Computed values

Ga3AlAs4 (Amm2, No. 38) (-4.5% uniaxial strain along [001], other dimensions held) was studied in GGA-PBE, where its average nearest-neighbor distance ⟨dNN⟩ equals 2.453 Å, its shortest center-to-vertex distance in the Ga coordination polyhedron equals 2.458 Å and its longest Ga bond length in the first coordination shell equals 2.463 Å.
open-framework Si (Si24) (Cmcm) (+3% biaxial strain in the (100) plane, other dimensions held) was studied in GGA-PBEsol, where its average nearest-neighbor distance ⟨dNN⟩ equals 2.384 Å, its shortest center-to-vertex distance in the Si coordination polyhedron equals 2.382 Å and its longest Si bond length in the first coordination shell equals 2.440 Å.
Within GGA-PBEsol, TiSeN2S (I-4m2) (on the lattice of HfSeN2S) is found to have an average nearest-neighbor distance ⟨dNN⟩ of 2.129 Å and a Ti-site bond length averaged over the 4 nearest neighbours of 2.001 Å.
Sc5AlN6 (P3m1) (on the lattice of Ga5AlN6) was studied in GGA-PBEsol, where its average nearest-neighbor distance ⟨dNN⟩ equals 1.913 Å and its Sc-site bond length averaged over the 4 nearest neighbours equals 1.956 Å.
Within GGA-PBEsol, a two-dimensional crystal of MgSnO2 is found to have an average nearest-neighbor distance ⟨dNN⟩ of 2.045 Å, a geometric thickness (center to center of the outermost atoms) of 1.469 Å, a lattice parameter a of 3.895 Å and a Mg-site bond length averaged over the 4 nearest neighbours of 1.980 Å.
Within GGA-PBEsol, NbB2 (P6/mmm) (on the lattice of VB2) is found to have an average nearest-neighbor distance ⟨dNN⟩ of 1.908 Å and a Nb-site bond length averaged over the 12 nearest neighbours of 2.280 Å.
Within GGA-PBE, a two-dimensional crystal of Sc4S3Se3 is found to have an average nearest-neighbor distance ⟨dNN⟩ of 2.574 Å, a geometric thickness (center to center of the outermost atoms) of 6.325 Å, a lattice parameter a of 3.807 Å, a lattice parameter b of 6.592 Å and a Sc-site bond length averaged over the 6 nearest neighbours of 2.679 Å.
TiVO4 (Pc) (+1.12% shear strain between [001] and [010]) was studied in GGA-PBEsol, where its average nearest-neighbor distance ⟨dNN⟩ equals 1.854 Å, its shortest center-to-vertex distance in the Ti coordination polyhedron equals 1.846 Å and its longest Ti bond length in the first coordination shell equals 2.134 Å.
ZrS2 (P-3m1) (-2.25% biaxial strain in the (0001) plane, other dimensions held) was studied in PBE+D3(BJ), where its average nearest-neighbor distance ⟨dNN⟩ equals 2.539 Å, its shortest center-to-vertex distance in the S coordination polyhedron equals 2.539 Å and its longest S bond length in the first coordination shell equals 2.539 Å.
Within GGA-PBEsol, ZnCdSeTe (P3m1, No. 156) (+2% biaxial strain in the (11-20) plane, other dimensions held) is found to have an average nearest-neighbor distance ⟨dNN⟩ of 2.605 Å, a shortest center-to-vertex distance in the Cd coordination polyhedron of 2.656 Å and a longest Cd bond length in the first coordination shell of 2.852 Å.
Within GGA-PBE, a two-dimensional crystal of MoReS2Se2 (+1% biaxial strain in its plane) is found to have an average nearest-neighbor distance ⟨dNN⟩ of 2.440 Å, a geometric thickness (center to center of the outermost atoms) of 3.380 Å, a shortest center-to-vertex distance in the Re coordination polyhedron of 2.374 Å and a longest Re bond length in the first coordination shell of 2.551 Å.
A sheet of TiPSe3 was studied in GGA-PBEsol, where its average nearest-neighbor distance ⟨dNN⟩ equals 2.316 Å, its geometric thickness (center to center of the outermost atoms) equals 3.299 Å, its lattice parameter a equals 6.207 Å and its average distance from the Se site to its first coordination shell equals 2.252 Å.